Simulation summary

formula; space group; case; theory; remark; ionization potential [eV]
Ge-III; -; (001) surface plane, 10.7 Å film, hydrogen-capped; HSE06; -; 5.38
β-Ga2O3; -; (100) surface plane, 11.9 Å film; PBE+D3; -; 6.99
1T-PtSe2; P-3m1; sheet, 1 layer; PBE+D3(BJ); -; 5.65
HfSiO4; I41/amd; (110) surface plane, 11.7 Å film; PBEsol; -; 7.91
orthorhombic MgGeN2; Pna21; (100) surface plane, 10.9 Å film; WC; -; 4.59
Zn2AsBr; R3m; (11-20) surface plane, 10.1 Å film; r2SCAN+rVV10; -; 5.21
BiSbSeTe2; -; 2D form; HSE06; doubtful; 5.73
GeSe2; Fdd2; (100) surface plane, 12.7 Å film; PBE; -; 5.42
SnGeSb2Te5; Cm; (010) surface plane, 12.2 Å film; r2SCAN; -; 4.54
Ge2CO2; I-4m2; 2D form, 2 layers; LDA; -; 7.88
CdSnSeTe; R3m; (11-20) surface plane, 6.4 Å film; LDA; -; 5.06
Ga2SeS; P63mc; 2D form, 2 layers; HSE06@PBE; doubtful; 5.91